First-principles data

the AgCo(11-20) surface in #166 (film thickness 8.1 Å) was studied in WC, where its work function equals 3.95 eV.

Within DFT-PBE, the (111) surface of AuCu3-type ScIn3 in Pm-3m (10.3 Å film) is found to have a work function of 4.05 eV.

The (11-20) surface of WC-type NbN in P-6m2 (8.9 Å film) was studied in DFT-PBE, where its work function equals 4.07 eV. Measurements on NbN (phase not stated) find a work function of 3.92 eV.

Within DFT-PBE, the MoWC(010) surface in #18 (film thickness 10.5 Å) is found to have a work function of 3.76 eV.

Within DFT (LDA), a (11-20) film of antimony arsenide (ca. 10 Å thick, outermost antimony exchanged for tin) is found to have a work function of 4.78 eV.

Within DFT-PBEsol, the S-phase Al2CuMg(001) surface (film thickness 10.6 Å) is found to have a work function of 4.24 eV.

Within rSCAN, the (001) surface of BaSi in Cmcm (4.1 Å film) is found to have a work function of 2.25 eV.

Within PBE+D3, the AlZnSrSi2(11-20) surface in #156 (film thickness 8.3 Å) is found to have a work function of 3.97 eV.

Within DFT-PBEsol, the L21 Co2MnSi(110) surface (film thickness 7.9 Å) is found to have a work function of 4.91 eV.

the Hg2K(110) surface in #74 (film thickness 10.8 Å) was studied in r2SCAN+D3(BJ), where its work function equals 2.67 eV.

Within DFT-PBE, the (10-11) surface of RuIr in R-3m (4.7 Å film) is found to have a work function of 5.15 eV.

A (0001) film of vanadium disilicide (ca. 8 Å thick, outermost vanadium exchanged for tantalum) was studied in DFT-PBE (remark: doubtful), where its work function equals 3.86 eV.

Within revPBE+D3(BJ), the ZnCu2(001) surface in #63 (film thickness 7.4 Å) is found to have a work function of 4.42 eV.

the Si2CGe(11-20) surface in #160 (film thickness 8.5 Å) was studied in DFT-r2SCAN, where its work function equals 4.64 eV.

Within r2SCAN+D3(BJ), a sheet of MoWSe2Te2 in #31 (layer count 3) (remark: doubtful) is found to have a work function of 4.49 eV.

Within PBE+D3(BJ), a sheet of WCTe in #36 (layer count 2) is found to have a work function of 4.29 eV.

the NbTaSb2(010) surface in #44 (film thickness 9.3 Å) was studied in DFT-HSE06, where its work function equals 4.85 eV.

Within DFT-PBE, the (010) surface of FeAs2 in Pnnm (15.0 Å film) is found to have a work function of 4.94 eV.

The (100) surface of ScBSe3 in I-4m2 (5.4 Å film) was studied in DFT (LDA), where its work function equals 5.04 eV.

Within AM05, the (010) surface of NiCuAl in Cm (4.1 Å film) is found to have a work function of 4.00 eV.

Within r2SCAN+rVV10, a sheet of SnSTe in #156 (1 monolayer) (remark: doubtful) is found to have a work function of 5.68 eV.

Within DFT-r2SCAN, the CoMo2S4(100) surface in #12 (film thickness 11.3 Å) is found to have a work function of 3.92 eV.

A neutral Bi monovacancy (V_Bi) (site 1 of 2) in a sheet of GeBi2Te4 (supercell of 28 atoms at an in-plane biaxial strain of +1%) was studied in DFT-r2SCAN (remark: doubtful), where its work function equals 5.50 eV.

Within DFT-r2SCAN, the WTaN2(100) surface in #44 (film thickness 7.3 Å) is found to have a work function of 4.70 eV.

the W3Ta2(010) surface in #69 (film thickness 6.8 Å) was studied in DFT-PBE, where its work function equals 4.83 eV.

Within DFT (LDA), the TiHfC(11-20) surface in #160 (film thickness 4.7 Å) is found to have a work function of 3.57 eV.

Within DFT-PBE, the NiCoFe2(110) surface in #123 (film thickness 5.1 Å) is found to have a work function of 4.40 eV.

The (010) surface of Hf2Ti2NbN5 in Imm2 (6.6 Å film) was studied in DFT-PBE, where its work function equals 2.60 eV.

Within DFT-PBEsol, the NiPtGeSi(010) surface in #11 (film thickness 3.6 Å) is found to have a work function of 4.41 eV.

the Al5V2(100) surface in #127 (film thickness 13.4 Å) was studied in DFT-PBEsol, where its work function equals 4.24 eV.

Within DFT-r2SCAN, the B31 nickel monosilicide(001) surface (film thickness 8.3 Å) is found to have a work function of 4.49 eV. In the lab, NiSi (Pnma) shows a work function of 4.84 eV (approximate value).

the NiTiSi2(100) surface in #59 (film thickness 3.8 Å) was studied in DFT-PBEsol, where its work function equals 4.71 eV.